DFT results

According to DFT (PBE), the (100) facet of stishovite (silicon dioxide) (P42/mnm) (6.3 Å film) has an electron affinity of 4.17 eV. As measured, SiO2 (amorphous) has an electron affinity of 0.9 eV (300 K, approximate).
At the PBEsol+D3 level, the (010) facet of potassium nitrate-IV (5.3 Å film) shows an electron affinity of 2.50 eV.
According to HSE06@PBE, a (100) thin film of gallia (Ga2O3) (about 12 Å thick, with Al for the outermost Ga) has an electron affinity of 3.46 eV.
At the PBE+D3(BJ) level, a neutral Se monovacancy (V_Se) (site 2 of 5) in a sheet of SSe5Sn3 (27-atom cell) (remark: doubtful) shows an electron affinity of 4.80 eV.
At the DFT (PBE) level, the (010) facet of tantalum(V) oxide (Ta2O5) (Cmmm) (19.7 Å film) shows an electron affinity of 4.61 eV. Experimentally, Ta2O5 (phase not stated) has an electron affinity of 3.3 eV.
At the HSE06@PBE level, the (001) facet of beta-NOTa (P21/c) (10.3 Å film) shows an electron affinity of 4.54 eV.
According to hybrid DFT (HSE06), Cd substituting for Al in a sheet of AlS (1 in 18) (remark: doubtful) has an electron affinity of 5.26 eV.
According to HSE06@PBE, the (001) facet of open-framework silicon (Si24) (Cmcm) (12.8 Å film, hydrogen-capped) has an electron affinity of 3.62 eV.
At the DFT (PBE) level, a (110) thin film of sodium lanthanum oxide (NaLaO2) (about 8 Å thick, with Sm for the outermost La) shows an electron affinity of 2.88 eV.
According to RPBE, the (11-20) facet of zinc silicon nitride (ZnSiN2) (P3m1) (6.2 Å film) has an electron affinity of 3.74 eV.
According to PBE+D3(BJ), a two-dimensional (2D) nanosheet of Al2SeTe (R3m) (3 layers) (remark: doubtful) has an electron affinity of 3.77 eV.
At the DFT (r2SCAN) level, a two-dimensional (2D) nanosheet of hafnium nitride chloride (HfNCl) shows an electron affinity of 4.33 eV.
According to MS2, a two-dimensional (2D) nanosheet of CrGe2MoTe6 has an electron affinity of 4.89 eV.
According to HSE06@PBE, a sheet of BN has an electron affinity of 0.99 eV.
According to DFT (PBEsol), the (100) facet of Ca3H2I4 (I4/mmm) (4.5 Å film) has an electron affinity of 3.70 eV.
At the DFT (PBEsol) level, the (11-20) facet of 2H-copper gallium oxide (4.5 Å film) shows an electron affinity of 4.15 eV.